Within r2SCAN meta-GGA, LiCa6Ni2 (space group Immm) is found to have a net spin moment of 0.00 μB per atom. Fe5Co4 (space group I4/mmm) was studied in r2SCAN meta-GGA, where its net spin moment equals 2.44 μB per atom.